DFT results

Calculations on the elementary step AlI3* + * → AlI2* + I* on Al3Ta(110) with Al termination with harmonic transition-state theory on RPBE//rev-vdW-DF2 yield a log10(k_1/s⁻¹), forward step, T = 200 °C of 9.7, a log10(k_1/s⁻¹), forward step, T = 300 °C of 10.2, a log10(k_1/s⁻¹), forward step, T = 400 °C of 10.5, a 300 °C reverse rate constant per site at unit coverages, log10(k/s⁻¹) of 11.0 and a log10 of the reactive sticking coefficient at 300 °C of 0.0.

With r²SCAN+rVV10, we obtain for lone Sb atom on a substrate-free pristine 1H-WSe2 single layer (as adsorbed) a q_Bader(Sb) of 0.05 e, a μ_Sb (Hirshfeld) of 2.69 μB, a total spin moment of the cell of 3 μB and a shortest Sb-Se distance of 3.67 Å.

Calculations on S substituting for As in CuAu-ordered Ga0.5Al0.5As in P-4m2 (ordered alloy, chemical potentials referenced to the elemental phases) with DFT-HSE06 (remark: not checked against measurements) yield a formation energy for E_F in the middle of the band gap of -0.34 eV, a stable charge state q at midgap E_F of 1 e, an E_form at the VBM (q = +1) of -1.26 eV and an E_form at the VBM (q = 0) of 0.54 eV.

With DFT-PBEsol, we obtain for the surface step with line direction [1-11] on the (110) plane of molybdenum disilicide (MoSi2) (C11b structure, unreconstructed, one layer high, from the vicinal (2 1 -1) surface with terraces 5.9 Å wide, lowest-energy edge termination in PBEsol at midway chemical potentials, whose least coordinated atom is Si with 5 neighbours, stoichiometric) a step relaxation energy per period (unrelaxed minus relaxed) of 110 meV, a total coordination deficit per step period relative to the terraces (r_cut = 3.13 Å) of 4, a unit cell length along the step edge of 4.52 Å and a height of the surface step of 2.26 Å.

With HSE06 on r²SCAN geometries, we obtain for an O atom (bonded to 1 In and 2 Ga at 1.85 to 2.15 Å) in amorphous indium gallium zinc oxide with an atomic ratio of In:Ga:Zn = 2:1:1 (defect-free, melt-quenched sample 5) (remark: such values missed their lab check; a learned potential made the glass) an oxygen-17 quadrupolar coupling C_Q of 6.34 MHz.

With unimolecular rate theory on ωB97M-V//PBE0-D3(BJ), we obtain for gaseous Al(C2H5)2Br (10 Pa in 100 Pa of N2) (remark: this method missed its lab check on main-group rates) a log10 k_uni (k_uni in s⁻¹, summed over all one-step decomposition channels) at 100 °C of -7.1, a log10 k_uni (k_uni in s⁻¹, summed over all one-step decomposition channels) at 200 °C of -2.8, a log10 k_uni (k_uni in s⁻¹, summed over all one-step decomposition channels) at 300 °C of 0.0, a log10 k_uni (k_uni in s⁻¹, summed over all one-step decomposition channels) at 400 °C of 2.0 and a T_dec (total one-step unimolecular decomposition rate = 0.01 s⁻¹) of 225 °C.

With r²SCAN+rVV10, we obtain for the reaction Si-O + H2O → Si-OH + H-O of one molecule with one Si-O bond in Hf2Si2O5N2 glass (for a typical Si–O bond of 1.7 Å, with 3 O and 1 N neighbors on the attacked Si and 2 Si and 1 Hf on the leaving O, whose other bonds make angles of 121° and 127° with this bond) (remark: barely checked against measurements; a learned potential made the glass; other bonds change too; probably about 0.2 eV too low, to judge by coupled cluster on molecules; the search is unsure in glasses with a metal) a reaction barrier measured from the free molecule and the empty glass of 2.08 eV.

With RPBE//rev-vdW-DF2, we obtain for CH2CO adsorbed on the W (110) facet (remark: the same calculation in rev-vdW-DF2 missed its lab check) a binding energy to the surface (negative if bound) of -2.02 eV and a formation energy taking CH4(g), H2O(g) and H2(g) as reference states of 1.93 eV.